Simulation summary

formula  symmetry  case  functional  remark  result
HfO<sub>2</sub>(-111) (monoclinic, clean surface)  -  surface Hf atom (bonded to 6 O, and to N of the adsorbate; 0.8 Å below the adsorbate-free surface's top heavy atom) beside intact adsorbed SiH3(NiPr2), coverage 0.76 per nm²  r²SCAN ΔSCF on r²SCAN+rVV10 geometries  its lab check passed, but had no case like this; at best metastable, as a reacted form is lower; less sure for a transition metal in a compound  Hf 4f7/2 relative binding energy (substrate line set to zero) -0.04 eV; initial-state contribution to the Hf 4f7/2 core-level shift relative to the substrate peak -0.02 eV; Hf 4f7/2 final-state shift vs. the substrate line -0.02 eV
4H-SiC  -  complex formed by a B atom occupying a Si lattice site and a Mg atom occupying a Si lattice site, 4H polytype, charge -1, spin 1, on the quasi-cubic site of Si and the quasi-cubic site of Si, about C1 symmetry, nucleus: B with 4 C at 1.67 to 1.78 Å, part of the defect, 1.67 Å from the atom with the most spin  DFT-HSE06  the ground state is unsure; the sign means little, as η is near 1  C<sub>Q</sub>(¹¹B) -0.46 MHz; EFG asymmetry (V<sub>xx</sub> − V<sub>yy</sub>)/V<sub>zz</sub> 0.97
GaN in the flat-layer P6_3/mmc-type hexagonal structure (planarity imposed), with Be on 16.7% and Ge on 16.7% of cation sites  -  stress-free, one quasi-random Ga32Be8Ge8N48 cell  HSE06 on r²SCAN+rVV10 geometries  not checked against measurements  energy relative to the wurtzite phase 466.7 meV per formula unit
the gas-phase protolysis WOCl4 + CH3CH(CH3)OH → WO(CH3CH(CH3)O)Cl3 + HCl  -  -  PBE0-D3(BJ)//ωB97X-D3(BJ)  the same calculation in ωB97M-V missed its lab check on activation energies  H(TS) − H(separated reactants) at 298 K on the singlet (S = 0) surface -15.7 kJ mol⁻¹
antipolar orthorhombic (Pbca) Hf0.75Zr0.25O2 with Al on 6.25% of the cation sites and compensating vacancies on 1.56% of the O sites  -  stress-free, one quasi-random Hf23Zr7Al2O63 cell  r²SCAN+rVV10  -  V/N<sub>cation</sub> 32.74 Å^3
a (001) superlattice of perovskite SrTiO3 and SrHfO3  -  3 and 1 cation planes in turn, stress-free, space group Pc  r²SCAN+rVV10  not checked against measurements; its symmetry isn't settled  maximum O displacement from the ideal position 0.54 Å
amorphous In-Ga-O with In:Ga = 2:1  -  H atom (of a hydroxyl; nearest O at 0.985 and 1.74 Å; its O has In at 2.17 Å (which has 6 O), In at 2.29 Å (5 O), In at 2.38 Å (6 O)) at interstitial H (charge -1; as a hydroxyl; nearest metals In at 2.4 Å, Ga at 2.4 Å, In at 2.6 Å, In at 2.6 Å and In at 3.1 Å)  HSE06 on r²SCAN geometries  such values missed their lab check, which had only other elements; a learned potential made the glass; metals trap two of the electrons, and in HSE06 such forms are almost never as stable as charge +1; includes a lasting rearrangement of the glass  ²H C_Q 0.232 MHz; electric-field-gradient (EFG) asymmetry η 0.07
rock salt MgO  -  complex formed by a Ga atom occupying a Mg lattice site and a Na atom occupying a Mg lattice site, charge -1, spin 1/2, about C2v symmetry, nucleus: Mg with 6 O at 2.05 to 2.11 Å, 4.24 Å from the atom with the most spin, mean of 2 alike  DFT-HSE06  this charge is never the stable one; the isotropic part lacks core polarization  ²⁵Mg isotropic hyperfine coupling constant -7.10 MHz; b(²⁵Mg) = (A∥ − a)/2 -0.32 MHz
wurtzite AlN  P6<sub>3</sub>mc  complex formed by a Ge atom occupying an Al lattice site and a N vacancy, charge -3, spin 1/2, about Cs symmetry, nucleus: Al with 3 N at 1.90 to 1.93 Å and 1 Ge at 2.34 Å, 2.34 Å from the atom with the most spin, mean of 2 alike  DFT-HSE06  the isotropic part lacks core polarization  a<sub>iso</sub>(²⁷Al) 102 MHz; ²⁷Al anisotropic hyperfine constant b (A∥ = a + 2b) 9.59 MHz
(110) face of GaAs with no preadsorbed species  -  etch step *GaBr + Br2(g) → *GaBr-Br + Br (on 1 As), where Br is shared with Ga (Br2 splitting its Br-Br bond; once the site has reacted with 1 Br2), 1.35 nm² cell  r²SCAN+rVV10  the molecule first splits at other atoms; the saddle covers only a later part of the step  zero-point correction to the activation barrier (from the start of the path) -0.01 eV; zero-point energy correction to the TS energy with respect to the isolated reactants 0.01 eV
amorphous In-Zn-O with In:Zn = 5:1  -  O atom (bonded to 3 In; 3.28 Å from the defect) at an O vacancy (charge 0; the missing O was bonded to 4 In; nearest metals In at 1.9 Å, In at 1.9 Å, In at 2.3 Å, In at 2.4 Å and In at 3.8 Å)  DFT-r2SCAN  not checked against measurements; a learned potential made the glass; it may ionize in a larger cell; with the core hole its sign may differ  O 1s binding energy shift in the initial-state approximation, relative to the O mean in the pristine film 0.09 eV; initial-state contribution to the O 1s binding energy shift, referenced to the same atom with no defect present -0.04 eV
Ge(100)-(2×1) with Cl-saturated dimers (1 Cl on each dimer Ge)  -  recoil ejection of Ge from the surface, kick along the outward normal to the Ge atom, which has 4 Ge-Ge bonds to the surface and lies 3.28 Å below the highest atom, 1.28 nm² cell at 0 K, one trajectory after a recoil of 10.42 eV  r²SCAN molecular dynamics  -  restoring force F acting on the recoiling Ge atom at 100.35 fs 0.84 eV/Å; restoring force F acting on the recoiling Ge atom at 120.03 fs 0.84 eV/Å; restoring force F acting on the recoiling Ge atom at 141.93 fs 1.00 eV/Å; restoring force F acting on the recoiling Ge atom at 171.52 fs 0.93 eV/Å; restoring force F acting on the recoiling Ge atom at 202.78 fs 0.65 eV/Å; restoring force F acting on the recoiling Ge atom at 238.51 fs 0.36 eV/Å
gas-phase reaction MoO2(acac)2 + cyclo[NHSiH2NHSiH2] → MoO2(cyclo[NSiH2NHSiH2])(acac) + Hacac  -  second reactant: a molecular model of a silazane ring of two Si; surface modeled: silicon nitride; Hacac: acetylacetone (enol), acac: acetylacetonate  transition-state theory with Eckart tunneling on PBE0-D3(BJ)//ωB97X-D3(BJ) (ωB97X-V for some structures)  not checked against measurements; a structure keeps a stray imaginary mode  log10 rate constant (cm3 molecule-1 s-1, 100 °C, high-P limit) -15.6; log10 rate constant (cm3 molecule-1 s-1, 200 °C, high-P limit) -15.7; log10 rate constant (cm3 molecule-1 s-1, 300 °C, high-P limit) -15.6; log10 rate constant (cm3 molecule-1 s-1, 400 °C, high-P limit) -15.6
amorphous InGaZnO_x (In/Ga/Zn molar ratio 4/1/1)  -  In atom (neighbours O at 2.05, 2.15, 2.33, 2.40 and 2.52 Å; H at 1.77 Å; nearest metal Zn at 3.18 Å; 1.77 Å from the defect) at an O vacancy holding one H (charge -1; as H on metal; the missing O was bonded to 2 In, 1 Ga and 1 Zn; nearest metals Zn at 2.0 Å, In at 2.2 Å, In at 2.3 Å, Ga at 2.5 Å and Ga at 3.3 Å)  HSE06 on r²SCAN geometries  such values missed their lab check, which had only other elements; a learned potential made the glass; it may ionize in a larger cell; metals trap two of the electrons, and in HSE06 such forms are almost never as stable as charge +1  C_Q(¹¹⁵In) -475 MHz; electric-field-gradient (EFG) asymmetry η 0.36
hexagonal Ru  P6<sub>3</sub>/mmc  (0001) cleavage with Zn replacing Ru atoms at the fracture plane, 3.95 Zn per nm² or 1 per 4 primitive cells of the plane, neutral cell, cut between atomic planes 2.13 Å apart  RPBE on rescaled r²SCAN geometries  not checked against measurements; may be of another magnetic state  energy per unit cross-sectional area to cleave into two relaxed surfaces 4.09 J/m^2
monoclinic BiSbTe<sub>3</sub>  P2/m  Pt atom occupying a Sb lattice site, an ordered alloy  r²SCAN+rVV10 with HSE06 band edges  an unsure finite-size correction; spin-orbit coupling matters here, and is left out; less sure for a partly filled d or f shell; this method missed its lab check  (+1/-1) charge transition level above the VBM 0.37 eV; (+1/-1) charge transition level below the CBM 0.24 eV